Simulation summary

orthorhombic AlGa2As3 (Cmc21, No. 36) by GGA-PBEsol => minimum optical phonon frequency ω_min at the Γ point (imaginary modes negative) 57.58 cm⁻¹
monoclinic WZrS4 (Cm, No. 8) by r²SCAN+D3(BJ) => minimum optical phonon frequency ω_min at the Γ point (imaginary modes negative) 106.6 cm⁻¹
orthorhombic MoNbN (Pmn21, No. 31) by PET-OMAD-S (machine-learned potential) => minimum optical phonon frequency ω_min at the Γ point (imaginary modes negative) 128.5 cm⁻¹
La3YSc4S12 (Pm) by r²SCAN => minimum optical phonon frequency ω_min at the Γ point (imaginary modes negative) 49.07 cm⁻¹, mean clamped-ion dielectric constant 7.162, static refractive index n(0) averaged over directions 2.676
trigonal Sn2Pt2Rh (P-3m1, No. 164) by DFT-LDA => minimum optical phonon frequency ω_min at the Γ point (imaginary modes negative) 45.59 cm⁻¹
rhombohedral ZnGeN2 (R-3m, No. 166) by PET-OMat-S (machine-learned potential) => minimum optical phonon frequency ω_min at the Γ point (imaginary modes negative) 86.34 cm⁻¹, lattice thermal conductivity (κ_xx + κ_yy + κ_zz)/3 at 300 K 4.731 W m-1 K-1, lattice thermal conductivity κ_⊥ (normal to c) at 300 K 5.393 W m-1 K-1, lattice contribution to the c-axis thermal conductivity at 300 K 3.406 W m-1 K-1, mean κ_lat of the monoisotopic crystal at T = 300 K 4.786 W m-1 K-1
orthorhombic Mo4W3Ta (Pmmm, No. 47) by HSE12s => minimum optical phonon frequency ω_min at the Γ point (imaginary modes negative) 104.6 cm⁻¹
monoclinic Al4GaInN3P3 (Cm, No. 8), uniaxial [100] strain of -1.5% by SevenNet-l3i5 (machine-learned potential) => minimum optical phonon frequency ω_min at the Γ point (imaginary modes negative) 78.91 cm⁻¹
Tl4SiGe3P4 (Cm) by GGA-PBEsol => minimum optical phonon frequency ω_min at the Γ point (imaginary modes negative) 29.98 cm⁻¹
hexagonal Ga3Rh2Y (P6/mmm, No. 191) by PET-MAD-S 1.6 (machine-learned potential) => minimum optical phonon frequency ω_min at the Γ point (imaginary modes negative) 60.23 cm⁻¹
trigonal Cd3SeTe2 (P3m1, No. 156) by r²SCAN => minimum optical phonon frequency ω_min at the Γ point (imaginary modes negative) 26.37 cm⁻¹, lattice thermal conductivity (κ_xx + κ_yy + κ_zz)/3 at 300 K 4.529 W m-1 K-1, lattice thermal conductivity κ_⊥ (normal to c) at 300 K 4.458 W m-1 K-1, lattice contribution to the c-axis thermal conductivity at 300 K 4.671 W m-1 K-1, mean κ_lat of the monoisotopic crystal at T = 300 K 4.593 W m-1 K-1
La3YAs4 (Cmmm), on the lattice of La3YSb4 by HSE => minimum optical phonon frequency ω_min at the Γ point (imaginary modes negative) 54.74 cm⁻¹
rhombohedral Sn2Pb2SeTe3 (R3m, No. 160), -1% biaxial strain parallel to (0001) by GGA-PBEsol => minimum optical phonon frequency ω_min at the Γ point (imaginary modes negative) 41.45 cm⁻¹
tetragonal Cu5Co (P4/mmm, No. 123), uniaxial [001] strain of +2.25% by MEAM (force field) => minimum optical phonon frequency ω_min at the Γ point (imaginary modes negative) 76.65 cm⁻¹
monoclinic BiLa6PSe4 (C2/m, No. 12) by r²SCAN => minimum optical phonon frequency ω_min at the Γ point (imaginary modes negative) 69.83 cm⁻¹
Au2AgZn (P4/mmm), at 12 GPa by HSE => minimum optical phonon frequency ω_min at the Γ point (imaginary modes negative) 77.54 cm⁻¹